First-principles data

DFT (r2SCAN) run on tetragonal CoFeN2 (#115) finished: enthalpy of formation = 0.0 eV/atom